a-Al2O3–La2O3–Ta2O5 (36 mol% Al2O3, 36 mol% La2O3, 28 mol% Ta2O5) | a learned potential | density 5.900 g/cm³ | number density 71.12 atoms/nm³ | mean coordination of the cations 5.862
amorphous Ge16S84 | a learned potential | density 2.236 g/cm³ | number density 34.92 atoms/nm³ | mean coordination 2.322
a-S50Se35Ge15 | r²SCAN+rVV10 (remark: a learned potential made the glass) | density 3.087 g/cm³ | Young's modulus 10.1 GPa | mean coordination 2.30 | mean bond length 2.246 Å | formation energy -0.0582 eV/atom
a-Si0.5Al0.25Y0.25O1.38N0.24 | r²SCAN+rVV10 (remark: a learned potential made the glass) | density 3.390 g/cm³ | Young's modulus 110 GPa | mean coordination of the cations 4.71 | mean bond length 1.928 Å | formation energy -2.95 eV/atom